compound	system	method	remark	result
TiIr contact to β-Ga2O3(100)	-	r2SCAN with HSE06 band edges	this method failed its lab check	electron barrier 0.35 eV; hole barrier 3.84 eV
Pt(111) [Fm-3m]/InSe(0001) [P63/mmc] Schottky contact	-	r2SCAN+rVV10 with HSE06 band edges	this method failed a lab check: a barrier's change between two metals on one substrate	electron barrier 0.14 eV; hole barrier 0.98 eV
Pa(110) [I4/mmm]/LiO(0001) [P63/mmc] Schottky contact	-	r2SCAN+rVV10 with HSE06 band edges	this method failed a lab check: a barrier's change between two metals on one substrate	electron barrier 3.55 eV; hole barrier 0.81 eV
amorphous Sc0.6Ta0.4O1.9 on top of GaN	-	r2SCAN with hybrid band edges	a learned potential made the glass; this method failed a lab check: barrier for electrons	electron barrier 1.569 eV
Y3Si5(0001)/Si(111) interface with interstitial F	1.3×10¹⁴ per cm²	HSE06	an idealized interface; the same calculation in r2SCAN failed its lab check	electron barrier 0.18 eV; hole barrier 0.97 eV
Fm-3m Rh2P(110) on Pmc21 AlGaN2(100) [wurtzite (11-20)]	-	r2SCAN+rVV10 with HSE06 band edges	this method failed a lab check: a barrier's change between two metals on one substrate	electron barrier 2.25 eV; hole barrier 2.13 eV
Ta(100) [Im-3m]/Ag2SiS3(001) [P21/c] Schottky contact	-	r2SCAN+rVV10 with HSE06 band edges	this method failed a lab check: a barrier's change between two metals on one substrate	electron barrier 1.04 eV; hole barrier 1.46 eV
NiSi contact to Si(001), with Pd segregated at the interface	-	r2SCAN with HSE06 band edges	this method failed its lab check	electron barrier 0.58 eV; hole barrier 0.54 eV
Re contact to GaP(001)	-	r2SCAN with HSE06 band edges	this method failed a lab check: a barrier's change between two contacts on one III–V crystal; this method failed a lab check: a barrier's change between two nitrides or other such compounds on Si or Ge	electron barrier 1.12 eV; hole barrier 1.11 eV
Hf2Ga contact to H-terminated diamond(001)	-	r2SCAN with HSE06 band edges	this method failed its lab check	electron barrier 4.09 eV; hole barrier 1.21 eV
Os contact to Ga2AsP(001)	-	r2SCAN with HSE06 band edges	this method failed a lab check: a barrier's change between two contacts on one III–V crystal; this method failed a lab check: a barrier's change between two nitrides or other such compounds on Si or Ge	electron barrier 0.93 eV; hole barrier 0.88 eV
TiGe2 contact to 3C-SiC(110)	-	r2SCAN with HSE06 band edges	this method failed its lab check	electron barrier 0.53 eV; hole barrier 1.69 eV
PdGe on GaN(0001)	-	r2SCAN with HSE06 band edges	this method failed its lab check	electron barrier 1.15 eV; hole barrier 2.00 eV
Cu2GeTe3(010) [Imm2]/Sb2Se3(100) [Pnma] Schottky contact	-	r2SCAN+rVV10 with HSE06 band edges	this method failed a lab check: a barrier's change between two metals on one substrate	electron barrier 0.15 eV; hole barrier 1.19 eV
TiGa3(112) [I4/mmm]/B6O(01-12) [R-3m] Schottky contact	-	r2SCAN+rVV10 with HSE06 band edges	this method failed a lab check: a barrier's change between two metals on one substrate	electron barrier 1.19 eV; hole barrier 1.62 eV
TiIr3(100) [Pm-3m]/HfO2(001) [P42/nmc] Schottky contact	-	r2SCAN+rVV10 with HSE06 band edges	this method failed a lab check: a barrier's change between two metals on one substrate	electron barrier 1.51 eV; hole barrier 4.80 eV
Zr2Ni contact to SiGe(001)	-	r2SCAN with HSE06 band edges	this method failed its lab check	electron barrier 0.46 eV; hole barrier 0.57 eV
Pt3Pb contact to Si(111)	-	r2SCAN with HSE06 band edges	this method failed its lab check	electron barrier 0.68 eV; hole barrier 0.44 eV
Pd(110) [Fm-3m]/YScO3(100) [Pnma] Schottky contact	-	r2SCAN+rVV10 with HSE06 band edges	this method failed a lab check: a barrier's change between two metals on one substrate	electron barrier 3.26 eV; hole barrier 3.05 eV
1L ZrS2 in contact with In(001)	-	r2SCAN+rVV10 with HSE06 band edges	this method failed a lab check: a barrier's change between two contacts, against spectra	electron barrier 0.315 eV; hole barrier 1.671 eV
Ni3Se2(10-11) [R32]/CuFeO2(01-12) [R-3m] Schottky contact	-	r2SCAN+rVV10 with HSE06 band edges	this method failed a lab check: a barrier's change between two metals on one substrate	electron barrier 0.72 eV; hole barrier 1.00 eV
YS contact to AlN(0001)	-	r2SCAN with HSE06 band edges	this method failed its lab check	electron barrier 1.76 eV; hole barrier 3.85 eV
Bi(0001) [R-3m]/KSmS2(10-11) [R-3m] Schottky contact	-	r2SCAN+rVV10 with HSE06 band edges	this method failed a lab check: a barrier's change between two metals on one substrate; 4f levels left out	electron barrier 1.13 eV; hole barrier 1.96 eV
V6C5(0001) [P3112]/CaB2O4(101) [Pbcn] Schottky contact	-	r2SCAN+rVV10 with HSE06 band edges	this method failed a lab check: a barrier's change between two metals on one substrate	electron barrier 3.12 eV; hole barrier 4.10 eV
VPt contact to diamond(001)	-	r2SCAN with HSE06 band edges	this method failed its lab check	electron barrier 4.07 eV; hole barrier 1.22 eV
amorphous Y0.9Al0.1O1.5 on top of 4H-SiC	-	r2SCAN with hybrid band edges	a learned potential made the glass; this method failed a lab check: barrier for electrons	electron barrier 0.306 eV
Ta2C(01-11) [P-3m1]/KLuS2(10-14) [R-3m] Schottky contact	-	r2SCAN+rVV10 with HSE06 band edges	this method failed a lab check: a barrier's change between two metals on one substrate	electron barrier 0.82 eV; hole barrier 2.46 eV
ZrNi3 contact to F-terminated diamond(001)	-	r2SCAN with HSE06 band edges	this method failed its lab check	electron barrier 1.12 eV; hole barrier 4.17 eV
Im-3m Fe(111) on P63/mmc InSe(0001)	-	r2SCAN+rVV10 with HSE06 band edges	this method failed a lab check: a barrier's change between two metals on one substrate	electron barrier 0.12 eV; hole barrier 1.00 eV
ScZn on c-BN(001)	-	r2SCAN with HSE06 band edges	this method failed its lab check	electron barrier 3.02 eV; hole barrier 2.76 eV
NbB contact to BeTe(110)	-	r2SCAN with HSE06 band edges	this method failed its lab check	electron barrier 1.68 eV; hole barrier 0.73 eV
H as an interstitial at the interface of C54-TiSi2(311) on Si(111)	1.3×10¹⁴ per cm²	HSE06	an idealized interface; the same calculation in r2SCAN failed its lab check	electron barrier 0.38 eV; hole barrier 0.77 eV